DFT results

- Cl-terminated Si(100)-(2×1) (one Cl per dimer atom), etch step (*Si)2(*SiCl)SiCl + HF(g) → (*Si)2(*SiCl)SiF + HCl(g) (HF replacing Cl), 1.18 nm² surface cell: transition-state theory on r²SCAN+rVV10 (remark: this method missed its lab check on barriers) log10 of the reaction rate per free site in s⁻¹ from the gas phase at 1 Torr and 25 °C -10.8, log10 of the reaction rate per free site in s⁻¹ from the gas phase at 1 Torr and 250 °C -4.9, log10 of the reaction rate per free site in s⁻¹ from the gas phase at 1 Torr and 600 °C -1.7, base-10 logarithm of the first-order rate constant in s⁻¹ for reaction of the adsorbed reactant at 25 °C -5.5, base-10 logarithm of the first-order rate constant in s⁻¹ for reaction of the adsorbed reactant at 250 °C 1.3
- hydroxylated (101) surface of α-cristobalite SiO2, 4.9 OH nm⁻², all single silanols, reaction O-AlMeCl* + H2O → O-AlCl(OH)* + CH4 (co-reactant's ligand exchange; following O-H* + AlMe2Cl → O-AlMeCl* + CH4; the grafted Al is bonded to one O and one OH of the surface), 1.63 nm² surface cell: transition-state theory on ωB97M-V//r²SCAN+rVV10 with a CCSD(T) cluster correction (remark: r2SCAN+rVV10 missed its lab check on barriers) log10 of the reaction rate per free site in s⁻¹ from the gas at 1 Torr and 200 °C -1.8, log10 of the reaction rate per free site in s⁻¹ from the gas at 1 Torr and 300 °C -1.3, log10 of the reaction rate per free site in s⁻¹ from the gas at 1 Torr and 400 °C -1.0, log₁₀ of the first-order rate constant for reaction from the adsorbed state, in s⁻¹, at 100 °C -4.6, log₁₀ of the first-order rate constant for reaction from the adsorbed state, in s⁻¹, at 200 °C -1.2, log₁₀ of the first-order rate constant for reaction from the adsorbed state, in s⁻¹, at 300 °C 1.1